Computed values

Compound, Space group, Case, Functional, Remark, Result
Zr₆Ge₂N, No. 162, -2% (112̄0) biaxial strain, HISS, -, "density of states within about 0.2 eV of the Fermi level 0.415 states/eV per atom; energy relative to the unstrained cell 4.621 meV/atom; mean in-plane stress, positive in tension -2.858 GPa"
SrYMg₄Co₂, No. 38, -, DFT-LDA, doubtful: it includes the strain energy of another functional's geometry, formation energy 0.1 eV per atom
PbMoF₆, No. 149, -, OFR2, doubtful: it includes the strain energy of another functional's geometry, formation energy -2.4 eV per atom
InAl₂P₂Sb, No. 8, -, r²SCAN+SOC, -, calculated smallest direct gap 1.413 eV
Si₂H₂Cl₄, No. 14, uniaxial [001] strain of +1%, LAK, doubtful, hole mass (harmonic mean over directions) 6.666 m_e
Cu2AuGaSe4, I-42m, -1% biaxial strain in the (100) plane, vdW-DF2, "doubtful: the average over energy may be far from the value at the Fermi level itself, and can even change the other way", density of states within about 0.2 eV of the Fermi level 0.613 states/eV per atom
ScZrTaO₆, No. 163, at the lattice parameters of ScTiTaO₆, r²SCAN, -, hole mass (harmonic mean over directions) 1.155 m_e; shear modulus (Hill average) 98.51 GPa; Young's modulus (Hill average) 259.9 GPa; elastic constant C11 429.7 GPa; elastic constant C12 243.2 GPa
CdZnSe₂, No. 156, -2.4% (0001) biaxial strain, GGA-PBEsol, -, lowest optical phonon at the zone centre (negative if imaginary) 38.68 cm⁻¹
NaPdAu3C6N6, P312, at 8 GPa, r²SCAN, -, volume 14 Å³ per atom
MnNi₆Cu, No. 123, -, r²SCAN, -, net magnetic moment 0.9 μB per atom
Sc₂FeAlC, No. 123, -, DFT-LDA, -, elastic constant C33 395.8 GPa; elastic constant C44 87.61 GPa; Poisson's ratio (Hill average) 0.249; longitudinal speed of sound in a polycrystal 7.802 km/s; transverse speed of sound in a polycrystal 4.510 km/s; elastic Debye temperature 614.1 K
C6H4F4Br2N2, P-1, -, HSE06+D3, -, density 2.256 g/cm³; mean distance to the nearest neighbour 1.291 Å; lattice constant a 6.123 Å; lattice constant b 5.996 Å; lattice constant c 7.554 Å; mean distance from the Br site to its first shell of neighbours 1.924 Å
TiTa₄Hf₅, No. 123, -, r²SCAN-L, -, density of states within about 0.2 eV of the Fermi level 1.737 states/eV per atom
CdSn3O4, P4mm, -, r²SCAN+rVV10, -, formation energy -1.3 eV per atom
Ca5MgTe5S, Cm, +0.75% biaxial strain in the (100) plane, r²SCAN, -, volume 30 Å³ per atom
InGa4Sb2As3, Imm2, -, HSE, -, calculated band gap 0.4 eV